Computed values

A15 V₃Ni; r2SCAN+SOC; density of states within about 0.4 eV of the Fermi energy 1.279 states/eV per atom
ZrTaMo₂S₈ in Pmm2, #25; HSE06+D3(BJ); density of states within about 0.4 eV of the Fermi energy 0.298 states/eV per atom
Rh₃Ni₂ in I4/mmm, #139, neutral vacant nickel site (Va(Ni)), 25 atoms/cell; HSE06 hybrid DFT (remark: doubtful: the cells may be in different spin or electronic states, so their differences needn't come from the stated change); density of states within about 0.4 eV of the Fermi energy 0.967 states/eV per atom
Ba₄Sn₂Bi₅ in P2/m, #10; WC; density of states within about 0.4 eV of the Fermi energy 0.503 states/eV per atom